formula	case	method	remark	average DOS within approximately ±0.2 eV of the Fermi level [states/eV per atom]
SnCu	(10-10)-oriented film, around 11 angstroms thick, outermost tin swapped out for aluminum	DFT (PBE)	doubtful	0.394